Simulation summary

We ran PBEsol on monoclinic HgAu2SiS3Se (Cm) (remark: doubtful: two programs disagree under PBEsol) and found that its imaginary part of the refractive index at 589 nm is 0.977.
When Ti3Co2PdSi3 (Amm2) is calculated with PBEsol (remark: doubtful: two programs disagree under PBEsol), the imaginary part of the refractive index at 589 nm is 3.246.
When orthorhombic AlIn4P4Sb (Imm2) (-1.5% (001) biaxial strain) is calculated with r2SCAN (remark: doubtful), the imaginary part of the refractive index at 589 nm is 0.299.
When cubic CuCoRu6 (Pm-3) is calculated with r2SCAN (remark: doubtful: two programs disagree under PBEsol), the imaginary part of the refractive index at 589 nm is 4.579.